Calculated properties

SevenNet-0+D3(BJ) (machine-learned potential) gives BaBi2O4 (space group R-3m) a bulk modulus of 47 GPa.
PET-OMat-S (machine-learned potential) gives K$_2$PdNiH$_6$ (space group P$\bar{3}$m1) a bulk modulus of 29 GPa.
PET-OMat-S+D3(BJ) (machine-learned potential) predicts that GaGeSe (space group C2/m) has a bulk modulus of 37 GPa.
HSE06 gives Nb$_2$WSi$_6$ (space group C222) a bulk modulus of 208 GPa.
SevenNet-l3i5 (machine-learned potential) predicts that Ir2Cu2S3O3 (space group Cm) has a bulk modulus of 73 GPa.
PET-MAD-S 1.6 (machine-learned potential) gives CsAcS$_2$ (space group R3m) a bulk modulus of 35 GPa.
PET-OMat-S (machine-learned potential) predicts that Ca3CuIn3Si2 (space group P-62m) has a bulk modulus of 51 GPa.
PET-OMat-S (machine-learned potential) gives VSnS$_4$ (space group P2$_1$/c) a bulk modulus of 58 GPa.
PBEsol gives Ta$_6$RhNi (space group Pm$\bar{3}$) a bulk modulus of 230 GPa.
PBEsol predicts that Co3Ni2Ag (space group P-6m2) has a bulk modulus of 200 GPa.
PBEsol predicts that LiLaAg$_2$P$_2$ (space group P$\bar{3}$m1) has a bulk modulus of 88 GPa.
PBEsol predicts that ordered In$_{0.4}$Ga$_{0.2}$Al$_{0.4}$Sb (space group I$\bar{4}$m2) has a bulk modulus of 49 GPa.
r²SCAN predicts that Mg$_{15}$Rh$_3$Cu$_2$Hg (space group C2/m) has a bulk modulus of 60 GPa.
PET-OMAD-S (machine-learned potential) predicts that Ru2OsP12 (space group P1) has a bulk modulus of 154 GPa.
PBEsol gives VGa$_2$Al$_8$ (space group P$\bar{1}$) a bulk modulus of 90 GPa.
PBEsol predicts that NbAu$_4$ (space group I4/m) has a bulk modulus of 190 GPa.